compound; symmetry; method; remark; result; experiment
CsCeF6; P4_2/m; DFT-HSE06; -; calculated minimum direct energy gap 2.64 eV; -
RbAmSe2; R-3m; DFT-HSE06; -; calculated minimum direct energy gap 1.66 eV; -
Sr2PH; P2_1/c; DFT-HSE06; -; "calculated minimum direct energy gap 2.45 eV; calculated Eg^SOC 2.31 eV"; -
Fe2PSe3; Pm; DFT-HSE06; -; calculated minimum direct energy gap 0.54 eV; -
NaCo(CO3)2; R-3; DFT-HSE06; -; calculated minimum direct energy gap 4.23 eV; -
Pr3BiO6; R-3; DFT-HSE06; 4f levels left out; calculated minimum direct energy gap 3.85 eV; -
spinel Ho2MgSe4; -; DFT-HSE06; 4f levels left out; calculated minimum direct energy gap 2.14 eV; -
Y2H2Br3Cl; P3m1; DFT-HSE06; -; "calculated minimum direct energy gap 4.80 eV; calculated Eg^SOC 4.70 eV"; -
As2S3; Pnma; DFT-HSE06; -; "calculated minimum direct energy gap 1.91 eV; calculated Eg^SOC 1.79 eV"; "As2S3 (amorphous, glass): band gap = 2.5 eV; As2S3 (phase not stated): smallest direct gap = 2.9 eV (single crystal, optical absorption and reflectivity)"
Tl3Mg2F7; I4/mmm; DFT-HSE06; -; "calculated minimum direct energy gap 4.64 eV; calculated Eg^SOC 4.42 eV; calculated minimum direct band gap with spin-orbit coupling 4.43 eV"; -
Cs2SrCd2S4; C2/m; DFT-HSE06; -; "calculated minimum direct energy gap 2.96 eV; calculated Eg^SOC 2.94 eV"; -
RbLi2YCl6; R-3; DFT-HSE06; -; "calculated minimum direct energy gap 6.85 eV; calculated Eg^SOC 6.64 eV"; -